First-principles data

With LDA on r2SCAN+rVV10 geometries, we obtain for (111)-oriented polar orthorhombic Hf0.5Zr0.5O2 (space group Pca2_1) between short-circuited (0001)-oriented ruthenium electrodes (6 cation planes thick, ordered alloy, hcp Ru strained to fit the film, abrupt single-domain model, polarization counted from cubic fluorite, with Al in place of all the outermost cations and 1/2 O removed for each outermost cation at its top interface) (remark: not checked against measurements; such voltages were far off in lab checks, mostly with the wrong sign) a built-in voltage (top electron barrier minus bottom, at zero displacement field) of -0.02 V.